First-principles data

Within HSE06, monoclinic Sc2GaAlO6 (space group P21/c) is found to have a computed least direct gap of 6.71 eV and a computed band gap with spin-orbit coupling of 6.67 eV.